Task: estimate the r2SCAN+rVV10 result for Hg substituting for Al in AlNbO4 [I41md] (1 in 6).
Answer: calculated width of the largest electronic gap close to E<sub>F</sub> 2.196 eV

Q: What does PBEsol give for V<sub>La</sub><sup>×</sup> (6-fold site) in La<sub>8</sub>As<sub>3</sub>P<sub>3</sub>N [R-3m] (vs. pure elements, 30 atoms/cell)?
A: The formation energy is 5.84 eV.

Task: estimate the HSE06 result for a (010)-oriented Al<sub>5</sub>As<sub>2</sub>Sb<sub>3</sub> surface [Cm] (8.4 Å slab).
Answer: electron affinity 4.02 eV

Q: What does MACE-MPA-0 (machine-learned potential) give for Ta<sub>6</sub>NbCo<sub>6</sub> [R-3m]?
A: The min. optical phonon freq. at Γ (imag. as negative) is 53.98 cm⁻¹.